| Formula | Space group | measured | Functional | Result |
|---|---|---|---|---|
| GaCdBO₄ | I4̄, No. 82 | - | r2SCAN meta-GGA | mass density 5.20 g/cm³; decomposition energy (negative if stable) 9 meV/atom; cohesive energy per atom 5.12 eV per atom |
| Ag3Sn2Ge3P6 | I-43m | - | r2SCAN meta-GGA | mass density 5.47 g/cm³; decomposition energy (negative if stable) -12 meV/atom; cohesive energy per atom 3.43 eV per atom |
| ScYSe₃ | Cmcm, No. 63 | - | r2SCAN meta-GGA | mass density 5.20 g/cm³; decomposition energy (negative if stable) 23 meV/atom; cohesive energy per atom 5.21 eV per atom |
| Ag2HgSnTeSe3 | Cm | - | r²SCAN+rVV10 | mass density 6.47 g/cm³; decomposition energy (negative if stable) 33 meV/atom; cohesive energy per atom 2.87 eV per atom |
| Na₂Se₂O₇ | P1̄, No. 2 | - | r2SCAN meta-GGA | mass density 3.41 g/cm³; decomposition energy (negative if stable) -12 meV/atom; cohesive energy per atom 3.62 eV per atom |
| CrSeBr | Pmmn, No. 59 | - | r²SCAN+rVV10 | mass density 4.94 g/cm³; decomposition energy (negative if stable) 9 meV/atom; cohesive energy per atom 3.59 eV per atom |
| pyrochlore Hf₂La₂O₇ | Fd3̄m, No. 227 | density 7.84 g/cm³ (pyrochlore) | DFT-LDA | mass density 8.28 g/cm³; decomposition energy (negative if stable) -61 meV/atom |
| Ba4SrO5 | I4/m | - | r2SCAN meta-GGA | mass density 5.82 g/cm³; decomposition energy (negative if stable) 15 meV/atom; cohesive energy per atom 5.20 eV per atom |
| AlDyGe | Cmcm, No. 63 | - | r2SCAN meta-GGA | mass density 7.23 g/cm³; decomposition energy (negative if stable) -32 meV/atom; electronic density of states at the Fermi level N(E_F) 0.26 per eV per atom |
| V₄O₉ | Pnma, No. 62 | density 3.77 g/cm³ (orthorhombic, X-ray density) | r²SCAN+U | mass density 3.82 g/cm³; decomposition energy (negative if stable) 9 meV/atom; electronic density of states at the Fermi level N(E_F) 0.10 per eV per atom |
| Ti3ON | Imm2 | - | r²SCAN+rVV10 | mass density 5.19 g/cm³; decomposition energy (negative if stable) 54 meV/atom; cohesive energy per atom 6.47 eV per atom; electronic density of states at the Fermi level N(E_F) 0.66 per eV per atom |
| TiZrC | Imma, No. 74 | - | r2SCAN meta-GGA | mass density 5.43 g/cm³; decomposition energy (negative if stable) 34 meV/atom; cohesive energy per atom 6.71 eV per atom; electronic density of states at the Fermi level N(E_F) 0.34 per eV per atom |
| Ni₂Ta₄N | Fd3̄m, No. 227 | - | r2SCAN meta-GGA | mass density 14.79 g/cm³; decomposition energy (negative if stable) -72 meV/atom; cohesive energy per atom 7.24 eV per atom; electronic density of states at the Fermi level N(E_F) 0.62 per eV per atom |
| scheelite-type TcAgO₄ | - | - | r2SCAN meta-GGA | mass density 5.52 g/cm³; decomposition energy (negative if stable) -155 meV/atom; cohesive energy per atom 4.63 eV per atom |
| GaS | R3m, No. 160 | GaS (hexagonal (lamellar), P63/mmc): density 3.86 g/cm³ | r²SCAN+D4 | mass density 3.92 g/cm³; decomposition energy (negative if stable) -92 meV/atom |
| cubic Sr₂Si | - | - | r2SCAN meta-GGA | mass density 3.04 g/cm³; decomposition energy (negative if stable) 6 meV/atom; cohesive energy per atom 3.21 eV per atom |
| ordered Hf₀.₂₅Zr₀.₇₅N | P6̄m2, No. 187 | - | r2SCAN meta-GGA | mass density 8.83 g/cm³; decomposition energy (negative if stable) 31 meV/atom; cohesive energy per atom 7.25 eV per atom; electronic density of states at the Fermi level N(E_F) 0.12 per eV per atom |
| KLiSO4 | Pna21 | KLiSO4 (P63): density 2.393 g/cm³ | r2SCAN meta-GGA | mass density 2.42 g/cm³; decomposition energy (negative if stable) -4 meV/atom; cohesive energy per atom 4.44 eV per atom |
| Mg₂BaP₂ | P3̄m1, No. 164 | - | r2SCAN meta-GGA | mass density 3.28 g/cm³; decomposition energy (negative if stable) -116 meV/atom; cohesive energy per atom 3.58 eV per atom |
| AlLu₃O₆ | R3̄, No. 148 | - | r2SCAN meta-GGA | mass density 8.71 g/cm³; decomposition energy (negative if stable) 33 meV/atom; cohesive energy per atom 7.07 eV per atom |
| Al₂InN₃ | P6₃mc, No. 186 | - | r2SCAN meta-GGA | mass density 4.84 g/cm³; decomposition energy (negative if stable) 115 meV/atom; cohesive energy per atom 5.00 eV per atom |
| YMoN3 | C2/c | - | r²SCAN+rVV10 | mass density 5.25 g/cm³; decomposition energy (negative if stable) -34 meV/atom; cohesive energy per atom 6.10 eV per atom |
| FeWO4 | P-1 | FeWO4 (ferberite, P2/c): density 7.5 g/cm³ (specific gravity) | r²SCAN+U | mass density 7.45 g/cm³; decomposition energy (negative if stable) -79 meV/atom |
| Sn₃Te₄ | R3̄m, No. 166 | - | r²SCAN+rVV10 | mass density 6.47 g/cm³; decomposition energy (negative if stable) -1 meV/atom; cohesive energy per atom 3.17 eV per atom; electronic density of states at the Fermi level N(E_F) 0.48 per eV per atom |
| AlCaSiH | P3m1, No. 156 | - | r2SCAN meta-GGA | mass density 2.29 g/cm³; decomposition energy (negative if stable) 5 meV/atom; cohesive energy per atom 3.64 eV per atom |
| AlRb₃O₃ | C2/m, No. 12 | - | r2SCAN meta-GGA | mass density 4.04 g/cm³; decomposition energy (negative if stable) -62 meV/atom; cohesive energy per atom 4.16 eV per atom |
| Ga₂Cu₅Pd | Pbam, No. 55 | - | r2SCAN meta-GGA | mass density 9.29 g/cm³; decomposition energy (negative if stable) 34 meV/atom; cohesive energy per atom 3.84 eV per atom; electronic density of states at the Fermi level N(E_F) 0.32 per eV per atom |
| BiScCa | I4/mmm, No. 139 | - | r2SCAN meta-GGA | mass density 5.62 g/cm³; decomposition energy (negative if stable) -6 meV/atom; cohesive energy per atom 3.62 eV per atom; electronic density of states at the Fermi level N(E_F) 0.46 per eV per atom |
| SnMg₂O₄ | P3̄m1, No. 164 | SnMg2O4 (Fd-3m): density 4.74 g/cm³ | r2SCAN meta-GGA | mass density 4.57 g/cm³; decomposition energy (negative if stable) 229 meV/atom; cohesive energy per atom 4.86 eV per atom |
| RbSc3Te4 | P63/mmc | - | r²SCAN+rVV10 | mass density 5.19 g/cm³; decomposition energy (negative if stable) 37 meV/atom; cohesive energy per atom 4.29 eV per atom; electronic density of states at the Fermi level N(E_F) 0.54 per eV per atom |
| NaO₃ | Imm2, No. 44 | - | r2SCAN meta-GGA | mass density 2.28 g/cm³; decomposition energy (negative if stable) 32 meV/atom; cohesive energy per atom 3.02 eV per atom |
| CuHoGe | P6₃mc, No. 186 | - | r2SCAN meta-GGA | mass density 9.05 g/cm³; decomposition energy (negative if stable) -60 meV/atom; electronic density of states at the Fermi level N(E_F) 0.13 per eV per atom |